Simulation summary

ZnCuIrLa (space group R3m), using the SrIrCuZn cell parameters by DFT-LDA -> density of electronic states g(E) within roughly 0.2 eV on either side of the Fermi level 0.512 states/eV per atom, Fermi velocity averaged over the Fermi surface 4.209 10⁵ m/s
Sc2SnS4 (space group C2/m) by r2SCAN+SOC -> formation enthalpy -1.67 eV/atom